DFT results

1. Ti4InN2S (Amm2): GGA-PBEsol D(E) averaged from about 0.4 eV below to about 0.4 eV above EF 0.486 states/eV per atom
2. Pt₁₂W (#204): r²SCAN D(E) averaged from about 0.4 eV below to about 0.4 eV above EF 1.028 states/eV per atom
3. Ni₉Hf₂As (#123): SOGGA D(E) averaged from about 0.4 eV below to about 0.4 eV above EF 0.442 states/eV per atom
4. Ga₄Pd₈Y (#12), neutral palladium interstitial (Pdᵢ), supercell of 26 atoms: r2SCAN+D3(BJ)+SOC D(E) averaged from about 0.4 eV below to about 0.4 eV above EF 0.361 states/eV per atom
5. ZnNiRuSc (#216), lanthanum at the scandium position (La_{Sc}), 1 out of 8: GGA-PBEsol D(E) averaged from about 0.4 eV below to about 0.4 eV above EF 0.622 states/eV per atom
6. PdLaP (#194): r2SCAN-L (remark: doubtful) D(E) averaged from about 0.4 eV below to about 0.4 eV above EF 0.339 states/eV per atom
7. Bi₄InTe₇ (#164): LDA D(E) averaged from about 0.4 eV below to about 0.4 eV above EF 0.229 states/eV per atom
8. Mo₃W₂Nb₂C₇ (#156), silver at the molybdenum position (Ag_{Mo}) (site 2 of 3), x_Ag = 16.7%: HSE D(E) averaged from about 0.4 eV below to about 0.4 eV above EF 0.256 states/eV per atom
9. RuHf₂Si₂ (#12), neutral vacant hafnium site (Va_{Hf}) (16-fold site), supercell of 30 atoms: r2SCAN+SOC D(E) averaged from about 0.4 eV below to about 0.4 eV above EF 0.479 states/eV per atom
10. Ga₄InPt₃La₂ (#21), lead at the gallium position (Pb_{Ga}) (site 1 of 3), 1 out of 12: rev-vdW-DF2 D(E) averaged from about 0.4 eV below to about 0.4 eV above EF 0.521 states/eV per atom
11. Ga₇AuLa₂ (#115), copper at the gold position (Cu_{Au}), 1 out of 4: r2SCAN+SOC D(E) averaged from about 0.4 eV below to about 0.4 eV above EF 0.272 states/eV per atom
12. Sn₂GaIn₉ (#123), neutral indium-on-tin antisite (In_{Sn}), supercell of 24 atoms: r²SCAN D(E) averaged from about 0.4 eV below to about 0.4 eV above EF 0.465 states/eV per atom